DFT (r2SCAN) predicts that a Zn atom (neighbours O at 1.87 and 1.90 Å; nearest metal Zn at 2.64 Å; 2.28 Å from the defect) with the most spin in its sphere at an O vacancy holding one H (charge 0; as H on metal; the missing O was bonded to 1 In and 3 Zn; nearest metals Zn at 2.0 Å, Zn at 2.3 Å, Zn at 2.3 Å, In at 2.4 Å and Zn at 2.7 Å) in amorphous indium-zinc oxide (1:2 In:Zn) (remark: not checked against measurements; a learned potential made the glass; it may ionize in a larger cell; the isotropic part lacks core polarization; this form is never the stable one in HSE06) has a Fermi contact term a<sub>iso</sub> for ⁶⁷Zn of 299 MHz, a smallest-magnitude ⁶⁷Zn A-tensor principal component of 287 MHz, a principal ⁶⁷Zn HFCC (middle in magnitude) of 294 MHz and a ⁶⁷Zn hyperfine coupling A<sub>zz</sub> (largest-magnitude principal value) of 317 MHz.